r2SCAN+U predicts that CoCsO₂ (Cmce) has a net spin moment of 0.0 μB/atom.
r2SCAN gives RhTi₆Se₂ (P6̄2m) an average Ti Bader charge of 0.99 e, an average Rh Bader charge of -2.50 e and an average Se Bader charge of -1.72 e.